First-principles data

* wurtzite GaN (P63mc), Mn on Ga's site next to interstitial F, charge 0, spin 3/2, about Cs symmetry, nucleus: Ga with 4 N at 1.93 to 1.96 Å, 3.19 Å from the atom with the most spin, mean of 2 alike: r2SCAN on HSE06 geometries ⁶⁹Ga quadrupolar coupling constant CQ 6.74 MHz, net spin within the atom's Voronoi cell 0.004 electrons